DFT results

compound	case	functional	remark	result
a-InGaZnO4 at a low density of 4.75 g/cm³	24 In atoms, melt-quench model no. 5, without defects	r²SCAN with semicore states	such values missed their lab check, which had only other elements; a learned potential made the glass	mean size of the quadrupole coupling C_Q of ¹¹⁵In (over all) 253 MHz; mean size of the quadrupole coupling C_Q of ¹¹⁵In (over the 21 bonded to 5 O) 253 MHz; mean size of the quadrupole coupling C_Q of ¹¹⁵In (over the 3 bonded to 6 O) 252 MHz
non-crystalline In–Ga–Zn oxide with [In]:[Ga]:[Zn] = 2:2:1	28 In atoms, melt-quench model no. 7, without defects	LAK on r²SCAN geometries	such values missed their lab check, which had only other elements; a learned potential made the glass	mean size of the quadrupole coupling C_Q of ¹¹⁵In (over all) 220 MHz; mean size of the quadrupole coupling C_Q of ¹¹⁵In (over the 9 bonded to 5 O) 292 MHz; mean size of the quadrupole coupling C_Q of ¹¹⁵In (over the 18 bonded to 6 O) 179 MHz
non-crystalline In–Ga–Zn oxide with [In]:[Ga]:[Zn] = 5:1:3	no defects introduced	HSE06 on r²SCAN geometries	such values missed their lab check, which had only other elements; a learned potential made the glass	mean size of the quadrupole coupling C_Q of ¹¹⁵In (mean over 4 quenched samples) 206 MHz; mean size of the quadrupole coupling C_Q of ¹¹⁵In (lowest of 4 quenched samples) 187 MHz; mean size of the quadrupole coupling C_Q of ¹¹⁵In (highest of 4 quenched samples) 218 MHz; scatter (1σ) of the mean size of the quadrupole coupling C_Q of ¹¹⁵In (over 4 quenched samples) 13 MHz
amorphous In-Ga-Zn oxide (In:Ga:Zn = 4:1:1)	48 In atoms, defect-free, quenched sample 1	LAK on r²SCAN geometries	such values missed their lab check, which had only other elements; a learned potential made the glass	mean size of the quadrupole coupling C_Q of ¹¹⁵In (over all) 193 MHz; mean size of the quadrupole coupling C_Q of ¹¹⁵In (over the 3 bonded to 4 O) 195 MHz; mean size of the quadrupole coupling C_Q of ¹¹⁵In (over the 24 bonded to 5 O) 197 MHz; mean size of the quadrupole coupling C_Q of ¹¹⁵In (over the 21 bonded to 6 O) 188 MHz
non-crystalline In–Ga–Zn oxide with [In]:[Ga]:[Zn] = 3:1:1	42 In atoms, melt-quench model no. 3, without defects	r²SCAN	such values missed their lab check, which had only other elements; a learned potential made the glass	mean size of the quadrupole coupling C_Q of ¹¹⁵In (over all) 195 MHz; mean size of the quadrupole coupling C_Q of ¹¹⁵In (over the 18 bonded to 5 O) 213 MHz; mean size of the quadrupole coupling C_Q of ¹¹⁵In (over the 23 bonded to 6 O) 180 MHz
non-crystalline In–Ga–Zn oxide with [In]:[Ga]:[Zn] = 4:2:3	32 In atoms, melt-quench model no. 5, without defects	HSE06 on r²SCAN geometries	such values missed their lab check, which had only other elements; a learned potential made the glass	mean size of the quadrupole coupling C_Q of ¹¹⁵In (over all) 210 MHz; mean size of the quadrupole coupling C_Q of ¹¹⁵In (over the 15 bonded to 5 O) 222 MHz; mean size of the quadrupole coupling C_Q of ¹¹⁵In (over the 16 bonded to 6 O) 189 MHz
amorphous In-Ga-O with In:Ga = 1:1	36 In atoms, melt-quench model no. 1, without defects	HSE06 on r²SCAN geometries	such values missed their lab check, which had only other elements; a learned potential made the glass	mean size of the quadrupole coupling C_Q of ¹¹⁵In (over all) 225 MHz; mean size of the quadrupole coupling C_Q of ¹¹⁵In (over the 13 bonded to 5 O) 246 MHz; mean size of the quadrupole coupling C_Q of ¹¹⁵In (over the 20 bonded to 6 O) 210 MHz
non-crystalline In–Ga–Zn oxide with [In]:[Ga]:[Zn] = 1:1:2	18 In atoms, melt-quench model no. 5, without defects	r²SCAN with semicore states	such values missed their lab check, which had only other elements; a learned potential made the glass	mean size of the quadrupole coupling C_Q of ¹¹⁵In (over all) 244 MHz; mean size of the quadrupole coupling C_Q of ¹¹⁵In (over the 11 bonded to 5 O) 261 MHz; mean size of the quadrupole coupling C_Q of ¹¹⁵In (over the 6 bonded to 6 O) 233 MHz
amorphous In-Zn-O with In:Zn = 1:3	18 In atoms, melt-quench model no. 2, without defects	LAK on r²SCAN geometries	such values missed their lab check, which had only other elements; a learned potential made the glass	mean size of the quadrupole coupling C_Q of ¹¹⁵In (over all) 189 MHz; mean size of the quadrupole coupling C_Q of ¹¹⁵In (over the 10 bonded to 5 O) 211 MHz; mean size of the quadrupole coupling C_Q of ¹¹⁵In (over the 8 bonded to 6 O) 162 MHz
non-crystalline In–Ga–Zn oxide with [In]:[Ga]:[Zn] = 3:1:2	36 In atoms, melt-quench model no. 3, without defects	LAK on r²SCAN geometries	such values missed their lab check, which had only other elements; a learned potential made the glass	mean size of the quadrupole coupling C_Q of ¹¹⁵In (over all) 195 MHz; mean size of the quadrupole coupling C_Q of ¹¹⁵In (over the 17 bonded to 5 O) 207 MHz; mean size of the quadrupole coupling C_Q of ¹¹⁵In (over the 18 bonded to 6 O) 187 MHz
amorphous In2O3	72 In atoms, defect-free, quenched sample 4	LAK on r²SCAN geometries	such values missed their lab check, which had only other elements; a learned potential made the glass	mean size of the quadrupole coupling C_Q of ¹¹⁵In (over all) 189 MHz; mean size of the quadrupole coupling C_Q of ¹¹⁵In (over the 30 bonded to 5 O) 201 MHz; mean size of the quadrupole coupling C_Q of ¹¹⁵In (over the 40 bonded to 6 O) 183 MHz
non-crystalline In–Ga–Zn oxide with [In]:[Ga]:[Zn] = 5:1:6	30 In atoms, melt-quench model no. 2, without defects	HSE06 on r²SCAN geometries	such values missed their lab check, which had only other elements; a learned potential made the glass	mean size of the quadrupole coupling C_Q of ¹¹⁵In (over all) 196 MHz; mean size of the quadrupole coupling C_Q of ¹¹⁵In (over the 14 bonded to 5 O) 227 MHz; mean size of the quadrupole coupling C_Q of ¹¹⁵In (over the 13 bonded to 6 O) 167 MHz
non-crystalline In–Ga–Zn oxide with [In]:[Ga]:[Zn] = 2:1:1	36 In atoms, melt-quench model no. 4, without defects	LAK on r²SCAN geometries	such values missed their lab check, which had only other elements; a learned potential made the glass	mean size of the quadrupole coupling C_Q of ¹¹⁵In (over all) 207 MHz; mean size of the quadrupole coupling C_Q of ¹¹⁵In (over the 16 bonded to 5 O) 239 MHz; mean size of the quadrupole coupling C_Q of ¹¹⁵In (over the 20 bonded to 6 O) 181 MHz